Simulation summary

## hexagonal La₂O₃, cobalt in an interstitial position (Coᵢ)
HSE06 hybrid DFT results
nearest-neighbour Co–O distance, charge state +5: 1.72 Å
nearest-neighbour Co–O distance, charge state +4: 1.76 Å
nearest-neighbour Co–O distance, charge state +3: 1.91 Å
nearest-neighbour Co–O distance, charge state +2: 2.22 Å
nearest-neighbour Co–O distance, charge state +1: 2.30 Å
nearest-neighbour Co–O distance, charge state 0: 1.77 Å

## an extra Ni atom in amorphous Hf2Si2O5N2, charge +1, mean over cells
r²SCAN+rVV10 on r²SCAN geometries results
remark: not checked against measurements; a learned potential made the glass
effective migration barrier over 10 Å, measured from the lowest site: 1.94 eV